Compound; Space group; Case; Method; Remark; Result
Cd7BeSeTe7; R3m; -; PBEsol; -; atomic volume 31.9 Å³/atom
monoclinic benzene (C₆H₆); -; +3% isotropic strain within the (001) plane; mTASK; doubtful; effective mass of electrons 2.15 m0
cubic CaNiO₃; #221; -; HSE12s; -; calculated energy band gap 0.00 eV
TaIrNi2; P4/mmm; -; PBEsol; -; "elastic constant C13 197.4 GPa; elastic constant C33 384.8 GPa; elastic constant C44 165.7 GPa; VRH Poisson's ratio 0.293; longitudinal acoustic velocity (polycrystalline average) 5.371 km/s; polycrystalline transverse sound velocity 2.908 km/s"